Calculated properties

Q: What does B2GP-PLYP-D3(BJ)//ωB97X-D3(BJ) give for the gas-phase dissociative ionization e⁻ + Ir(C5Me5)(CO) → Ir(CO)⁺ + C5Me5 + 2 e⁻ (remark: not checked against measurements; a ground state's spin is unsure)?
A: The thermochemical threshold at 0 K is 12.28 eV.

Task: estimate the RPBE on r²SCAN+rVV10 geometries result for one Y atom on a free-standing 1H-MoSe2 sheet with an isolated Mo vacancy (remark: not checked against measurements; a trap on the path costs more to leave; leaving the opening costs more).
Answer: penetration barrier through the sheet from the landing site 0.18 eV